Computed values

[r²SCAN] Mo7 Ti1 (C2/m, No. 12), -3% uniaxial strain along [001]: longest Mo–X distance (X = first-shell neighbor) = 2.768 Å, mean lateral strain ε_lat = 1.045 %
[PBE+D3(BJ)] ordered MoReS2.5Se1.5 (Pm, No. 6), +1.6% uniaxial strain along [010]: longest Mo–X distance (X = first-shell neighbor) = 2.571 Å, mean lateral strain ε_lat = -0.397 %